formula & symmetry & functional & theoretical lowest direct bandgap [eV] \\
\hline
MgCdSSe & R3m & hybrid DFT (HSE06) & 2.199 \\